[r²SCAN+rVV10] amorphous InGaZnO4 with 6.9 OH per nm², band of the O-H stretch of OH bonded to Ga and Ti (one mode per cell) at the reacting site after the step O-H* + TiCl4 → O-TiCl3* + HCl, 1.2 nm² cell (remark: such values missed their lab check in r2SCAN+rVV10; one small patch, and a learned potential made the glass; the product may have lower forms): harmonic vibrational frequency = 3686 1/cm, anharmonic wavenumber estimated from a Morse potential = 3493 1/cm, harmonic frequency with H replaced by D = 2683 1/cm
[rev-vdW-DF2//r²SCAN+rVV10] CO adsorbed on GaN(0001), with H on three in four of the top Ga atoms, coverage 0.95 per nm², intact (remark: not checked against measurements; the slab has an unscreened polarization field): energy of adsorption, negative when adsorption is favorable = -0.68 eV
[HSE06 on r²SCAN geometries] a-InGaZnO (In:Ga:Zn = 4:1:1), In atom (neighbours O at 2.13, 2.14, 2.14 and 2.15 Å; H at 1.85 Å; nearest metal In at 3.28 Å; 1.85 Å from the defect) at interstitial H (charge -1; as H on metal; nearest metals In at 1.8 Å, In at 2.1 Å, Zn at 3.0 Å, In at 3.1 Å and In at 3.4 Å) (remark: such values missed their lab check, which had only other elements; a learned potential made the glass; usually not the lowest form at this charge): QCC C_Q for In-115 = 217 MHz, EFG asymmetry parameter η = 0.46
[DFT (PBEsol)] Al on the Ta site at the (11-21) twin boundary in WC-type TaN, 1 solute atom per 0.66 nm² (remark: not checked against measurements): minimum segregation energy over all sites, relative to a substitutional site in bulk TaN (negative if bound) = -1.37 eV